HfPt3Si4 [Pm] by r2SCAN+rVV10 → mean atomic volume 15.9 Å³ per atom
cesium strontium chloride (CsSrCl₃) [Cmcm], +0.75% (100) biaxial strain by PBEsol+D3(BJ) (remark: doubtful: it relaxed to a cell whose proportions differ from the given one's by over 8%) → direction-averaged hole mass mh (harmonic mean) 1.484 mₑ, strain energy 0.587 meV per atom, average in-plane normal stress (+ tensile, − compressive) 0.405 GPa
CoCu [P6̄m2], -2.4% (112̄0) biaxial strain, out-of-plane dimension fixed by PBEsol → net spin moment 0.76 μ_B/atom
Ge₂Al₂Te₅ [P3̄m1] by rev-vdW-DF2 → mean atomic volume 27.2 Å³ per atom
VFeO₃ [R3] by revPBE → computed energy gap 0.00 eV
In2Ga2SSe3 [P3m1], -2% biaxial strain in the (0001) plane by PET-MAD-S 1.6+D3(BJ) (machine-learned potential) → mean atomic volume 25.2 Å³ per atom
ordered Hf₀.₅Ti₀.₅O₂ [P4̄m2] by PBEsol (remark: without LO-TO splitting) → highest optical phonon frequency at Γ 701 cm^-1
NbMoS₃Se [P3m1], under 2 GPa pressure by GFN1-xTB (tight binding) → mean atomic volume 16.8 Å³ per atom